Computed values

Task: estimate the HSE06 (partly with r2SCAN force constants) + T-matrix and Boltzmann transport result for an interstitial oxygen atom in AlN (charge state +1, 1 unpaired electron, free-carrier scattering neglected, defect concentration 1×10²⁰ cm⁻³, directionally averaged) (remark: the same calculation in r2SCAN missed its lab check on dopants that give free carriers; the defect's scattering is probably a little low; leaves out scattering by the defect's spin or reorientation).
Answer: lattice thermal conductivity at 300 K with defect scattering from force-constant changes only (defect mass neglected) 206 W m-1 K-1

Q: What does r2SCAN ΔSCF give for Si on Ga's site next to Si on Ga's site in InGaZnO4 (P2/m) (Ga and Zn ordered in rows, charge +2, atom: O with 1 Si at 1.66 Å, 1 Ga at 2.01 Å and 1 Zn at 2.12 Å, 1.7 Å from the defect) (remark: such values missed their lab check)?
A: The O 1s BE shift referenced to the same crystallographic site in the pristine host is 1.38 eV, the O 1s XPS chemical shift vs. the mean of all oxygen sites in the defect-free crystal is 1.65 eV, the initial-state term of ΔEB(O 1s) (defective minus perfect crystal, same site) is 1.07 eV and the ΔEB(O 1s) due to final-state effects (vs. the same site in the pristine host) is 0.31 eV.

Task: estimate the r2SCAN molecular dynamics result for the recoil ejection of SiF3 from the surface of H-covered Si(111) (one H on each first-layer Si) after incorporating 5.2 HF units per nm² of surface (individual trajectory after a 6.271 eV surface-normal kick toward the vacuum on SiF3 as a whole, linked to the slab by 1 Si–Si bond, its Si located 1.13 Å below the uppermost atom, 1.15 nm² cell at 0 K).
Answer: attractive force drawing SiF3 back to the surface after 14.8 fs 1.35 eV/Å, attractive force drawing SiF3 back to the surface after 28.3 fs 1.84 eV/Å, attractive force drawing SiF3 back to the surface after 43.3 fs 2.05 eV/Å, attractive force drawing SiF3 back to the surface after 61.3 fs 2.16 eV/Å, attractive force drawing SiF3 back to the surface after 82.3 fs 2.20 eV/Å and attractive force drawing SiF3 back to the surface after 109.3 fs 1.62 eV/Å

Task: estimate the rev-vdW-DF2 on r2SCAN+rVV10 geometries result for the reaction Hf-O + NH3 → Hf-NH2 + H-O of one molecule with one Hf-O bond in a-HfO2 (one bond chosen as representative, 2.04 Å long, coordination 6 O at the attacked Hf and 3 Hf at the leaving O, angles to the bond at that O 103° and 140°) (remark: barely checked against measurements; a learned potential made the glass; other bonds change too; probably about 0.2 eV too low, to judge by coupled cluster on molecules; the search is unsure in glasses with a metal; includes the molecule's move from another atom, where it may react more easily; the attacked bond doesn't fully break).
Answer: barrier height from the molecule's lowest-energy configuration adjacent to the bond 2.31 eV